Simulation summary

According to HSE06, InLu$_2$N$_5$Sc$_2$ [C2, monoclinic] has a density of 8.306 g/cm³, a mean distance to the nearest neighbour of 2.280 Å, a lattice constant a of 5.661 Å, a lattice constant b of 16.46 Å, a lattice constant c of 5.686 Å and a β of the conventional cell of 109.5 °.

According to HSE06+D3, InSSe$_2$Y [Cm, monoclinic] has a density of 4.714 g/cm³, a mean distance to the nearest neighbour of 2.607 Å, a lattice constant a of 20.41 Å, a lattice constant b of 4.090 Å, a lattice constant c of 7.083 Å and a β of the conventional cell of 110.2 °.

According to r2SCAN, Ga$_2$PbSiV$_8$ [I4/mmm, tetragonal] has a density of 7.615 g/cm³, a mean distance to the nearest neighbour of 2.587 Å, a lattice constant a of 4.506 Å, a lattice constant c of 16.80 Å, a mean distance from Pb to its 14 nearest neighbours of 2.865 Å and a mean distance from Si to its 14 nearest neighbours of 2.851 Å.

According to r2SCAN+D3(BJ), Nb$_6$S$_3$Se [Amm2, orthorhombic] has a density of 6.854 g/cm³, a mean distance to the nearest neighbour of 2.569 Å, a lattice constant a of 4.727 Å, a lattice constant b of 4.727 Å, a lattice constant c of 15.89 Å and a mean distance from Se to its 5 nearest neighbours of 2.691 Å.

At the r2SCAN level, Pt$_{10}$TiZr [C2/m, monoclinic] shows a density of 18.50 g/cm³, a mean distance to the nearest neighbour of 2.738 Å, a lattice constant a of 7.858 Å, a lattice constant b of 8.020 Å, a lattice constant c of 6.266 Å and a β of the conventional cell of 108.2 °.

At the r2SCAN level, As$_4$CdGePbZn [C2, monoclinic] shows a density of 6.048 g/cm³, a mean distance to the nearest neighbour of 2.511 Å, a mean distance from Zn to its 4 nearest neighbours of 2.451 Å and a mean distance from Cd to its 4 nearest neighbours of 2.625 Å.

According to rev-vdW-DF2, In$_4$S$_7$SeZn$_2$ [Pm, monoclinic] has a density of 4.498 g/cm³, a mean distance to the nearest neighbour of 2.467 Å, a lattice constant a of 6.772 Å, a lattice constant b of 3.911 Å, a lattice constant c of 12.65 Å and a β of the conventional cell of 100.3 °.

At the r2SCAN level, ZrNbFe2P2 [Pmn21] shows a density of 7.517 g/cm³, a mean distance to the nearest neighbour of 2.370 Å, a lattice constant a of 3.654 Å, a lattice constant b of 6.218 Å, a lattice constant c of 6.958 Å and a mean distance from Zr to its 16 nearest neighbours of 2.891 Å.

At the PBEsol level, C$_3$Co$_6$In$_2$MgRu$_3$ [C2/m, monoclinic] shows a density of 9.044 g/cm³, a mean distance to the nearest neighbour of 2.078 Å, a lattice constant a of 9.633 Å, a lattice constant b of 5.387 Å, a lattice constant c of 6.706 Å and a β of the conventional cell of 92.53 °.

According to PBEsol, Co$_{10}$Ta$_3$V$_3$ [Imm2, orthorhombic] has a density of 11.28 g/cm³, a mean distance to the nearest neighbour of 2.429 Å, a lattice constant a of 6.803 Å, a lattice constant b of 7.405 Å, a lattice constant c of 7.513 Å and a mean distance from V to its 12 nearest neighbours of 2.564 Å.

According to r2SCAN, Co$_{12}$Mn$_2$MoV [Imm2, orthorhombic] (remark: doubtful: the cells may be in different spin or electronic states, so their differences needn't come from the stated change) has a density of 8.803 g/cm³ and a mean distance to the nearest neighbour of 2.472 Å.

At the rev-vdW-DF2 level, AlGa$_3$Mg$_4$Se$_6$Te$_4$ [Cm, monoclinic] shows a density of 4.691 g/cm³, a mean distance to the nearest neighbour of 2.621 Å, a lattice constant a of 34.01 Å, a lattice constant b of 4.033 Å, a lattice constant c of 6.947 Å and a β of the conventional cell of 101.8 °.

According to r2SCAN, Y3ScIn2N6 [Pmmm] has a density of 6.410 g/cm³, a mean distance to the nearest neighbour of 2.351 Å, a lattice constant a of 3.361 Å, a lattice constant b of 4.804 Å, a lattice constant c of 10.03 Å and a mean distance from Sc to its 6 nearest neighbours of 2.324 Å.

At the PBEsol level, AlCo$_3$Y$_2$ [R$\bar{3}$m, rhombohedral] shows a density of 6.879 g/cm³, a mean distance to the nearest neighbour of 2.576 Å, a lattice constant a of 5.250 Å, a lattice constant c of 11.58 Å and a mean distance from Co to its 12 nearest neighbours of 2.759 Å.

According to PBEsol, CdGa$_2$Mg$_5$ [Amm2, orthorhombic] has a density of 3.838 g/cm³, a mean distance to the nearest neighbour of 2.847 Å, a lattice constant a of 8.827 Å, a lattice constant b of 3.215 Å, a lattice constant c of 11.38 Å and a mean distance from Mg to its 12 nearest neighbours of 3.095 Å.

At the r2SCAN level, Co$_2$MnPt$_5$ [Fmm2, orthorhombic] shows a density of 16.61 g/cm³, a mean distance to the nearest neighbour of 2.692 Å, a lattice constant a of 5.458 Å, a lattice constant b of 8.920 Å, a lattice constant c of 9.433 Å and a mean distance from Pt to its 12 nearest neighbours of 2.730 Å.

According to r2SCAN, Bi$_6$GeO$_{14}$Si [C2, monoclinic] has a density of 8.861 g/cm³, a mean distance to the nearest neighbour of 2.043 Å, a lattice constant a of 10.45 Å, a lattice constant b of 7.645 Å, a lattice constant c of 7.409 Å and a β of the conventional cell of 90.30 °.

According to HSE06, C$_4$Cu$_4$N$_4$S$_2$SeTe [Cm, monoclinic] has a density of 3.249 g/cm³, a mean distance to the nearest neighbour of 1.511 Å, a lattice constant a of 12.09 Å, a lattice constant b of 8.154 Å, a lattice constant c of 7.322 Å and a β of the conventional cell of 117.1 °.

According to HSE06, Cd$_2$MgTe$_8$Zn$_5$ [Cm, monoclinic] has a density of 5.337 g/cm³, a mean distance to the nearest neighbour of 2.689 Å, a lattice constant a of 12.57 Å, a lattice constant b of 8.876 Å, a lattice constant c of 8.907 Å and a β of the conventional cell of 90.02 °.

According to PBEsol, CrPd$_6$Ru$_2$ [Immm, orthorhombic] (remark: doubtful) has a density of 11.76 g/cm³, a mean distance to the nearest neighbour of 2.665 Å, a lattice constant a of 3.834 Å, a lattice constant b of 8.103 Å, a lattice constant c of 8.112 Å and a mean distance from Ru to its 12 nearest neighbours of 2.704 Å.

At the r2SCAN+D3(BJ) level, Zr3S2Te2Se2 [P1] shows a density of 5.128 g/cm³, a mean distance to the nearest neighbour of 2.660 Å, a lattice constant a of 6.599 Å, a lattice constant b of 6.605 Å, a lattice constant c of 7.340 Å and a mean distance from Se to its 3 nearest neighbours of 2.694 Å.

At the PBEsol level, CaCl$_2$H$_4$O$_2$ [C2/m, monoclinic] shows a density of 1.656 g/cm³, a mean distance to the nearest neighbour of 1.391 Å, a lattice constant a of 8.934 Å, a lattice constant b of 8.803 Å, a lattice constant c of 4.053 Å and a β of the conventional cell of 112.3 °. Experiment gives CaCl2H4O2 (Pbcn) a density of 1.85 g/cm³ (298 K).

According to r2SCAN+D3(BJ), Mo$_3$Te$_8$W [Pm, monoclinic] has a density of 7.987 g/cm³, a mean distance to the nearest neighbour of 2.735 Å, a lattice constant a of 6.305 Å, a lattice constant b of 3.498 Å, a lattice constant c of 14.07 Å and a β of the conventional cell of 90.02 °.

At the PBEsol level, Li$_5$Sc$_3$ [Cmmm, orthorhombic] shows a density of 1.702 g/cm³, a mean distance to the nearest neighbour of 2.929 Å, a lattice constant a of 6.878 Å, a lattice constant b of 9.879 Å, a lattice constant c of 4.869 Å and a mean distance from Li to its 8 nearest neighbours of 2.983 Å.